r²SCAN gives the Si/amorphous Ti0.50Si0.50 interface (sample 16) with B in place of Si at site 1 of layer 1 (neighboring atoms: 2 Ti and 4 Si) a ΔV on dopant incorporation of -7.20 Å^3, a residual energy after dopant removal of -0.00016 eV and an absolute residual volume change after dopant removal of 0.19 Å^3.

LDA (SIESTA, unrelaxed, basis: single-ζ polarised, mesh ang: 28, reach ang: 9, transmission mesh ang: 130) predicts that a Σ7(123) GB in Mo has a grain boundary specific resistivity of 0.687 fΩ m².

BEEF-vdW (VASP, free layers: 2, k points: 12, layers: 6) gives O2 on pristine Pt(111) an O2 dissociation barrier height of 0.00 eV, an O2 dissociative adsorption energy E_ads of -1.75 eV and an electron work function prior to the arrival of O2 of 5.86 eV.

r2SCAN (CP2K, on a learned potential's structure, mesh ang: 28, transmission mesh ang: 130) gives a Σ9(221) grain boundary in Mo, second form, with S in hole 1 a grain boundary specific resistivity of 1.053 fΩ m².

PET-MAD (a learned potential) gives the Rh Σ11(332) grain boundary (structure 2) with C at interstitial site 1, H at interstitial site 2, substitutional S at the loose site and substitutional C at the tight site an average segregation energy per defect of -0.36 eV, a grain-boundary energy γGB of 0.63 J/m2 and an excess volume Vex of 0.879 Å.

HSE06 + SOC predicts that Sb for Si in the film (site 1, with 1 Ti and 3 Si as neighbours) at a contact of amorphous Ti0.50Si0.50 on Si, sample 10 has an energy change on segregation from the bulk of -0.73 eV and a ΔSBH for electrons of -0.139 eV.

the mean of r2SCAN and BEEF-vdW predicts that oxygen on a monolayer of Pt on Ir(111) at -2% strain has an adsorption energy ΔE_O at θ = 1/4 ML of -0.50 eV, an energy of adsorption of additional oxygen from 1/4 up to 1/2 monolayer coverage of 0.21 eV, a work function shift at 1/4 ML coverage of 0.38 eV, a perpendicular O–substrate stretch at θ = 1/4 ML of 470 cm^-1 and a swap energy of the two topmost layers of the oxygen-covered surface of -0.12 eV/atom.

HSE06 + SOC predicts that P substituting for Si in plane 4 (site 1, 4 Si neighbors) at the a-Ti0.50Si0.50/Si interface, sample 3 has an energy change on segregation from the bulk of -0.18 eV and a ΔSBH for electrons of -0.403 eV.

r2SCAN (VASP, four layers) predicts that oxygen adsorbed on Cu(111) strained by +2.7% has an adsorption energy ΔE_O at θ = 1/4 ML of -1.84 eV and an energy of adsorption of additional oxygen from 1/4 up to 1/2 monolayer coverage of -0.58 eV.

r2SCAN (CP2K, on a learned potential's structure, mesh ang: 28, transmission mesh ang: 130) predicts that a Σ = 3 (111) boundary in molybdenum with O_Mo at the site of small free volume has a grain boundary specific resistivity of 1.045 fΩ m².

MP2 (PySCF, basis: jun-cc-pV(Q+d)Z) predicts that the insertion of SiH(NH2) into the H3Si–PH2 bond has a reaction energy E_rxn of -162.29 kJ/mol.

r²SCAN gives a Σ17(410) grain boundary in Cu, second form, with O in hole 1 an excess volume Vex of 0.516 Å and a grain boundary specific resistivity of 0.638 fΩ m².

HSE predicts that the As jump along Si(0)–Si(II)–O at a rough interface between Si(001) and SiO2 (case 27, Si–Si distance 2.45 Å, Si–O–Si angle 142°) has a defect formation energy relative to the atom in c-Si of 0.8 eV, a site energy difference (final site minus initial site) of 0.880 eV and a hopping barrier of 2.16 eV.

HSE06 + SOC predicts that the Si/amorphous Ti0.50Si0.50 interface (sample 7) with Ga in place of Si at site 2 of layer 2 (neighboring atoms: 1 Ti and 4 Si) has an energy change on segregation from the bulk of -0.99 eV and a ΔSBH for electrons of 0.122 eV.

HSE06 (our DFT code, on a learned potential's structure, coarse mesh) gives a (10-11) grain boundary in Ru with O in hole 1, in a 2-fold cell an average segregation energy per defect of -0.73 eV.

r2SCAN (VASP) gives O on the Ir(111)-supported Tc monolayer with an interlayer of Ru an adsorption energy ΔE_O at θ = 1/4 ML of -3.82 eV and an energy of adsorption of additional oxygen from 1/4 up to 1/2 monolayer coverage of -3.58 eV.